crystal; symmetry; case; functional; calculated band gap [eV]
hexagonal Al₂Pt₃Ca; #191; -; r2SCAN; 0.00
Y3Ta12NbO36; P1; no spin; r2SCANh; 1.52
cubic InPtThLi; #216; -; HSE06; 0.94
orthorhombic WYN₃; #62; -; HSE06; 3.09